O_i point defect near the interface of a-HfO$_{2}$ on a-In$_{2}$O$_{3}$, inside the amorphous HfO$_{2}$ film, 3.0 Å off interface 2, 0 state bonded to 3 hafnium and 1 oxygen, -2 state bonded to 3 hafnium by HSE06 hybrid DFT (remark: one site in one model; shallow levels aren't counted) => energetically favored charge state with the Fermi level at the top of the valence band of amorphous In$_{2}$O$_{3}$ 0.00 e, defect charge state with the Fermi level at the conduction band edge of amorphous In$_{2}$O$_{3}$ -2 e
an As dangling bond (backed by two Ga and one In) near the interface of Al2O3 on In0.5Ga0.5As(110), 1.0 Å into the In0.5Ga0.5As from interface 1, the upper (110) face of In0.5Ga0.5As against Al2O3, total charge 0, reaction: As• + NH3 → As-NH2 + H by RPBE (remark: one path at one site in one model; the released atom ends up bonded, not free; an end point may not be fully relaxed; not checked against measurements) => ΔE$_{FS}$ vs. DB⁰ + NH$_{3}$(g) 2.16 eV
gaseous IrHCl3I by r2SCAN-D4//ωB97X-D3(BJ) (remark: the singlet is spin-contaminated, so the true gap may be twice this; strong spin-orbit coupling is left out) => singlet–triplet gap (E$_{S}$ − E$_{T}$) 5.1 kJ mol⁻¹
Rh(111) clean surface, reaction ZnEt* → Zn* + Et* (further dissociation; following ZnEt2 → ZnEt* + Et*; the grafted Zn is bonded to three Rh of the surface), cell cross-section 0.99 nm² parallel to the surface by RPBE//r2SCAN+rVV10 (remark: not checked against measurements; its electronic state is in doubt; r2SCAN+rVV10's magnetism here may be an artefact) => E$_{a}$ 0.82 eV, ΔE‡_rev 0.20 eV
Au/Co(0001) (single adatom, 1.5% biaxial compression) by RPBE (remark: not checked against measurements) => lowest-barrier direction's hop activation energy 0.066 eV
amorphous In-Ga-O with In:Ga = 1:5, O atom (neighbours Ga at 1.81 Å (which has 4 O), Ga at 1.86 Å (4 O), Ga at 1.93 Å (5 O)), quenched sample no. 5, free of defects by r2SCAN meta-GGA (remark: not checked against measurements; a learned potential made the glass) => initial-state O 1s core-level binding energy shift relative to the O average in the defect-free film -0.14 eV
CuAu-I ordered As$_{2}$GaIn (No. 115), Ru$_{\mathrm{Ga}}$ defect, total spin moment of 0 μB in the +1 charge state and 1 μB in the 0 charge state by DD-r2SCAN (remark: such barriers missed their lab check, and real ones can be far lower) => classical electron capture barrier at charge +1 from the configuration coordinate diagram 0.00 eV, Marcus-theory energy barrier to electron capture, initial charge +1 0.00 eV, classical hole capture barrier at charge 0 from the configuration coordinate diagram 0.15 eV, Marcus barrier for hole capture in charge state 0 0.15 eV
P21/c HfO$_{2}$ with 12.5% of the cations replaced by Ce, in-plane cell vectors of the polar phase's (001) plane scaled by -2% biaxial strain, own orientation of lowest energy, one special quasi-random Hf$_{28}$Ce$_{4}$O$_{64}$ cell by GGA-PBEsol (remark: not checked against measurements; the monoclinic phase is strongly distorted) => total energy difference with respect to the Pca2_1 ferroelectric film -16.1 meV per formula unit